When HgTlF3 (No. 221) is calculated with DFT-HSE06, the net magnetic moment is 0.00 μB per atom.

We ran r2SCAN+rVV10 on Rb2N3Br (No. 127) and found that its net magnetic moment is 0.00 μB per atom.

We ran DFT-r2SCAN on La2CaS4 (No. 55) and found that its net magnetic moment is 0.00 μB per atom.

When Hg2MoP2S2 (No. 156) is calculated with DFT-r2SCAN, the net magnetic moment is 0.00 μB per atom.